Calculated properties

[PBEsol, harmonic] Ba3PtSb2 (Pnma), element: Sb: 1D u_rms (Sb, 298 K, PBEsol) = 0.114 Å